Computed values

DFT (r2SCAN) gives the Sr₃InAlSi₂(010) surface (Imm2, #44) (7.2 Å film) (remark: doubtful) a density of states within about 0.2 eV of the Fermi level of 0.564 states/eV per atom.

r²SCAN+SOC predicts that ScZr₂Bi (Cmcm, #63) has a density of states within about 0.2 eV of the Fermi level of 0.904 states/eV per atom.

hybrid DFT (HSE06) predicts that the (10-10) surface of Ti3Ir2NiGa3 (P-62m) (18.4 Å film) has a density of states within about 0.2 eV of the Fermi level of 0.241 states/eV per atom.

HISS gives the Ti₅AlSb₂(101) surface (I4/mcm, #140) (9.2 Å film) a density of states within about 0.2 eV of the Fermi level of 0.471 states/eV per atom.